Crystal; Symmetry; Method; Remark; Result
IrNiCl6 (0001) surface; P-31c, trigonal; r2SCAN+rVV10; -; work function φ 6.93 eV
CsScSe2O6; P63mc, hexagonal; r2SCAN+rVV10; -; formation enthalpy -1.93 eV per atom
NdSbSe (100) surface; Pnma, orthorhombic; r2SCAN meta-GGA; -; E_ad (intact NH3, r2SCAN) -1.01 eV
Pd12Y4P (111) surface; Im-3m, cubic; r2SCAN meta-GGA; on (111), C next to Pd and Y, H to Pd; "E_a(CH4* dissociation, r2SCAN) 1.09 eV; kinetic barrier to dissociative adsorption of CH4 gas with the r2SCAN meta-GGA 0.827 eV; r²SCAN transition state energy for dissociative chemisorption of CH4 0.83 eV"